DFT results

Within r²SCAN+rVV10, Bi2Cs2InNa (Ibam) is found to have a K/G of 2.21, a speed of sound (longitudinal) of 2.18 km/s, a S-wave velocity VS of 1.16 km/s, an average speed of sound of 1.29 km/s, a Debye characteristic temperature of 112 K and a theoretical minimum κL of 0.21 W m-1 K-1.
Within r²SCAN+U, FeIrO5 (P-1) (remark: metallic, and in good metals electrons carry most of the heat) is found to have a K/G of 1.43, a speed of sound (longitudinal) of 5.14 km/s, a S-wave velocity VS of 3.10 km/s, an average speed of sound of 3.42 km/s, a Debye characteristic temperature of 454 K and a theoretical minimum κL of 1.2 W m-1 K-1.
Within r²SCAN+U, O14P4PbV2 (P-1) is found to have a K/G of 1.85, a speed of sound (longitudinal) of 5.70 km/s, a S-wave velocity VS of 3.20 km/s, an average speed of sound of 3.56 km/s, a Debye characteristic temperature of 457 K and a theoretical minimum κL of 1.3 W m-1 K-1.
Within r²SCAN+rVV10, AlAuS2 (Pccm) is found to have a K/G of 1.66, a speed of sound (longitudinal) of 3.14 km/s, a S-wave velocity VS of 1.81 km/s, an average speed of sound of 2.01 km/s, a Debye characteristic temperature of 214 K and a theoretical minimum κL of 0.48 W m-1 K-1.